Simulation summary

Compound, Space group, System, Method, Result
Np2Cr2C3, C2/m, -, r2SCAN, calculated density 11.48 g/cm³; formation energy ΔEcp relative to the most competing phases -9 meV/atom; cohesive energy 5.73 eV per atom; N(EF) 0.23 per eV per atom
Y2Zr2O7, Fd-3m, -, "r²SCAN, of the electrons alone, at long wavelengths", Δn 0.000; optical index n 2.090
AcSbSe3, P21/c, -, r²SCANh, formation energy -1.37 eV per atom
YThBi3Te, P4/nmm, no spin, r²SCAN+rVV10, K0 68 GPa
PbHgTi2O6, P42/nmc, -, r²SCAN+rVV10, formation energy -2.36 eV per atom
Au2Hg(100) surface, Immm, -, r²SCAN+rVV10, WF 4.78 eV
VSi2, F222, (001) surface, r2SCAN, γ_surf 2.24 J/m^2
In2AlAsP3H3, Cmc21, -, HSEsol, atomic volume 19.8 Å³/atom